We ran VASP (PBEsol) on MoS2, doped with 10^19.47 cm⁻³ Ta, grown at 1100 °C with anion share 0.6 and found that its log10 of the hole concentration in cm⁻³ is 19.00, its common logarithm of the solubility per cubic centimeter is 21.03 and its dopant chemical potential relative to saturation is -1.02 eV.